{"formula": "V₃O₅F", "sg": "No. 2", "xc": "HSE06", "computed bandgap energy [eV]": 1.10}
{"formula": "Ba₁₁(CN₂)₂N₆", "sg": "No. 136", "xc": "r2SCAN", "VB1–VB2 splitting [eV]": 0.00}